Mg5TiPt6 [Immm] / r²SCAN (remark: metallic, and in good metals electrons carry most of the heat) / bulk/shear modulus ratio 2.18 / longitudinal elastic wave velocity (v_l) 4.44 km/s / transverse sound velocity 2.37 km/s / average sound velocity 2.65 km/s / characteristic Debye temperature Θ 316 K / κ_L,min 0.82 W/(m K)
CaYNi₄In₂ [Pmm2] / r²SCAN / spectral width of the indefinite-permittivity range 0.00 eV / absorptive part ε_2 of the interband dielectric function averaged from 800 to 2500 nm 39
(XeF₂)(N₂O₄) [P-1] / HSE / theoretical band gap E_g 4.0 eV
LaYC4 [C2/m] / r²SCAN / formation enthalpy -0.3 eV per atom